MgGa2SnN4 (I-42m)
functional: HSE06 with independent particles, at long wavelengths
static birefringence Δn (HSE06, IPA): 0.010
HSE06 independent-particle refractive index in the long-wavelength limit: 2.23

RbCo$_3$O$_6$ (C2/m)
functional: HSE06 with independent particles, at long wavelengths
static birefringence Δn (HSE06, IPA): 0.462
HSE06 independent-particle refractive index in the long-wavelength limit: 2.20

CuCoBr$_4$ (I$\bar{4}$)
functional: HSE06 with independent particles, at long wavelengths
static birefringence Δn (HSE06, IPA): 0.153
HSE06 independent-particle refractive index in the long-wavelength limit: 1.96

BaLaFeO4 (I4mm)
functional: HSE06 with independent particles, at long wavelengths
static birefringence Δn (HSE06, IPA): 0.042
HSE06 independent-particle refractive index in the long-wavelength limit: 2.07

spinel ZnGa2O4 (Fd-3m)
functional: HSE06 with independent particles, at long wavelengths
static birefringence Δn (HSE06, IPA): 0.000
HSE06 independent-particle refractive index in the long-wavelength limit: 1.85
experimental value: refractive index = 1.948 (spinel, single crystal, at 600 nm, ellipsometry)

YCuTe$_2$ (P2/m)
functional: HSE06 with independent particles, at long wavelengths
static birefringence Δn (HSE06, IPA): 0.038
HSE06 independent-particle refractive index in the long-wavelength limit: 3.07

KCrO2 (R-3m)
functional: HSE06 with independent particles, at long wavelengths
static birefringence Δn (HSE06, IPA): 0.110
HSE06 independent-particle refractive index in the long-wavelength limit: 1.93

Sr6HfO8 (Fm-3m)
functional: HSE06 with independent particles, at long wavelengths
static birefringence Δn (HSE06, IPA): 0.000
HSE06 independent-particle refractive index in the long-wavelength limit: 1.78

MnGeF$_6$ (Fm$\bar{3}$m)
functional: HSE06 with independent particles, at long wavelengths
static birefringence Δn (HSE06, IPA): 0.001
HSE06 independent-particle refractive index in the long-wavelength limit: 1.39

TiSn$_7$O$_{16}$ (Immm)
functional: HSE06 with independent particles, at long wavelengths
static birefringence Δn (HSE06, IPA): 0.102
HSE06 independent-particle refractive index in the long-wavelength limit: 1.96

TlY$_2$CuSe$_4$ (Cmcm)
functional: HSE06 with independent particles, at long wavelengths
static birefringence Δn (HSE06, IPA): 0.041
HSE06 independent-particle refractive index in the long-wavelength limit: 2.66

ordered K$_{1.5}$Na$_{0.5}$CrO$_4$ (C2/c)
functional: HSE06 with independent particles, at long wavelengths
static birefringence Δn (HSE06, IPA): 0.035
HSE06 independent-particle refractive index in the long-wavelength limit: 1.83
experimental value: K1.5Na0.5CrO4 (P-3m1): refractive index = 1.728 (at 589 nm, middle principal value)